Simulation summary

ZrSi$_{2}$O$_{6}$ (space group C222), under 4 GPa | HSE03 | calculated VBM–CBM gap: 6.5 eV